First-principles data

bulk diffusion of Bi in Cu; PBEsol (remark: the same calculation in r2SCAN missed its lab check); migration barrier of the pair of substitutional Bi and a vacancy on Cu sites 0.92 eV